Simulation summary

| crystal | symmetry | case | method | remark | result |
|---|---|---|---|---|---|
| TaNbP2(1 0 0) | No. 44 | film 8.3 angstroms in thickness | r²SCAN | doubtful: it includes the strain energy of another functional's geometry | E_surf 2.89 J/m² |
| rock-salt tantalum monocarbide | - | neutral v_C, 32-site supercell, μ_Ta at the Ta-rich limit | MACE-MPA-0 (machine-learned potential) | - | energy of formation -1.05 eV |
| Cu2ClBr | No. 26 | - | SevenNet-0 (machine-learned potential) | - | volume 21.4 Å³ per atom |
| zirconium titanate (ZrTiO4) | No. 13 | (0 0 1) surface, film 10.2 angstroms in thickness | rigid-ion Morse (force field) | - | E_surf 1.44 J/m² |